DFT results

r²SCAN predicts that CsSnP (space group P63mc) has a volumetric mass density of 4.62 g/cc, a formation energy ΔEcp relative to the most competing phases of 36 meV per atom and an atomisation energy per atom of 2.86 eV atom⁻¹.
r²SCAN predicts that orthorhombic Os3Ti2Si (space group Cmcm) has a heat of formation of -0.74 eV atom⁻¹.